DFT results

DFT-PBE run on TiTaCu2 (#25) finished: V/N = 15 Å³ per atom